Computed values

Task: estimate the r²SCAN+rVV10//rev-vdW-DF2 result for the formation of Ta(CH₃)₂Cl₂* and CH₄* from Ta(CH₃)₃Cl₂* and H* on the nitrogen-terminated (101̄1) facet of ε-TaN (remark: the same calculation in rev-vdW-DF2 missed its lab check; a lower path, on which other bonds change too, may exist; a much lower path may exist).
Answer: activation barrier from the separately adsorbed reactants 1.81 eV

Task: estimate the transition-state theory on optB88-vdW//r²SCAN+rVV10 result for the reaction [C4H9S]* + HfCp2Me2 → Me* + [C4H9S]Hf(C5H5)2Me (HfCp2Me2 = bis(cyclopentadienyl)dimethylhafnium) at a full inhibitor layer of butanethiol (bound by BuSH + OH* → C4H9S* + H2O; 3.3 per nm²), less one molecule per cell, on amorphous HfO2 with 6.7 OH per nm² (1.19 nm² cell, gas at 10 Pa) (remark: not checked against measurements; an unconfirmed saddle; one patch of a glass that a learned potential made; with estimated vibrations).
Answer: log10 of the net rate per site in s⁻¹, ignoring competing reactions (150 °C) -13.5, log10 of the net rate per site in s⁻¹, ignoring competing reactions (250 °C) -10.0 and log10 of the net rate per site in s⁻¹, ignoring competing reactions (350 °C) -7.7